| compound | space group | system | method | calculated widest gap near the Fermi level [eV] | calculated gap between filled and empty levels [eV] |
|---|---|---|---|---|---|
| C1 La1 O1 | C2/m, no. 12 | gadolinium dopant on a lanthanum site (Gd_La), sublattice concentration 1/8 | r2SCAN | 3.327 | 3.327 |